Calculated properties

Formula	Case	Theory	Remark	Result
H-transfer step from adsorbed HCOO to the Rh(211) surface, HCOO* → CO2* + H*	-	harmonic transition-state theory on r2SCAN+rVV10//rev-vdW-DF2	the same calculation in rev-vdW-DF2 missed its lab check on barriers; the slab's lower magnetic state isn't used	log10 of the rate constant of the forward reaction in s⁻¹ at 200 °C 3.1; log10 of the rate constant of the forward reaction in s⁻¹ at 300 °C 4.8; log10 of the rate constant of the forward reaction in s⁻¹ at 400 °C 6.0; lg(k_rev/s⁻¹) at 300 °C, site-normalised, unit coverages 2.6
two-atom system of uncharged Ar and Au in free space	lowest electronic state found, spin-unrestricted	scalar-relativistic r2SCAN	-	difference between the numbers of majority- and minority-spin electrons at 2.2 Å 1; difference between the numbers of majority- and minority-spin electrons at 2.4 Å 1; difference between the numbers of majority- and minority-spin electrons at 2.6 Å 1; difference between the numbers of majority- and minority-spin electrons at 2.8 Å 1; difference between the numbers of majority- and minority-spin electrons at 3 Å 1